Calculated properties

compound  space group  system  functional  result
D022 MoNi3  I4/mmm  neutral Mo-on-Ni antisite (site 1 of 2), 36-atom cell  DFT (r2SCAN)  density of states within about 0.4 eV of the Fermi level 0.781 states/eV per atom
CaRuB  P4/nmm  neutral B vacancy, 24-atom cell  DFT (r2SCAN)  density of states within about 0.4 eV of the Fermi level 0.677 states/eV per atom
Ti3TaC  C2/m  P substituting for C, 1 in 6  DFT (PBEsol)  density of states within about 0.4 eV of the Fermi level 1.056 states/eV per atom
SrPd4Si  Pmma  neutral Sr-site vacancy (V_Sr), simulation box of 24 atoms  DFT (r2SCAN)  density of states within about 0.4 eV of the Fermi level 0.381 states/eV per atom
ordered La2AsTe0.5S0.5  Imma  -  DFT (r2SCAN)  density of states within about 0.4 eV of the Fermi level 0.402 states/eV per atom
Ba5SbP2  Fmmm  neutral P-site vacancy (V_P), simulation box of 32 atoms  DFT (PBEsol)  density of states within about 0.4 eV of the Fermi level 0.756 states/eV per atom
SrCu2O3  Cmmm  F substituting for O (F_O) (3-fold site), substituted fraction x = 1/18  r2SCAN+rVV10  density of states within about 0.4 eV of the Fermi level 0.305 states/eV per atom
TaMo3S7Te  P3m1  P substituting for S (P_S) (site 1 of 7), substituted fraction x = 1/28  optB88-vdW  density of states within about 0.4 eV of the Fermi level 0.248 states/eV per atom
Pd2Sn  P-62m  Pb substituting for Sn (Pb_Sn) (11-fold site), with 16.7% lead  DFT (r2SCAN)  density of states within about 0.4 eV of the Fermi level 0.280 states/eV per atom
Y7Au2Te2  Imm2  Se substituting for Te (Se_Te) (8-fold site), substituted fraction x = 1/6  DFT (PBEsol)  density of states within about 0.4 eV of the Fermi level 0.960 states/eV per atom
TaRuCu  I4mm  Pt substituting for Ru, 1 in 9  HSE12s  density of states within about 0.4 eV of the Fermi level 0.321 states/eV per atom
ZnV2O4  R3m  neutral O-site vacancy (v_O) (site 2 of 4), simulation box of 28 atoms  DFT (PBEsol)  density of states within about 0.4 eV of the Fermi level 0.587 states/eV per atom; spin polarisation near the Fermi level 79.19 %; net spin moment of the cell 16 μB; largest spin moment on one atom 1.596 μB